Simulation summary

Formula & Space group & Case & Functional & Remark & Result \\
\hline
CuMg2AlSe4 & I-42m & Se vacancy & hybrid DFT (HSE06) & - & (2+/0) CTL above the VBM 1.05 eV; (2+/0) CTL below the CBM 1.67 eV; (0/-) CTL above the VBM 2.57 eV; (0/-) CTL below the CBM 0.15 eV \\
CuHoS2 & Pnma & V_S, Wyckoff site 4c, atomic coordinates 0.3, 0.25, 0.26 & r²SCAN with HSE06 band edges & further charges may be stable; 4f levels left out & (2+/0) CTL above the VBM 1.26 eV; (2+/0) CTL below the CBM 1.37 eV \\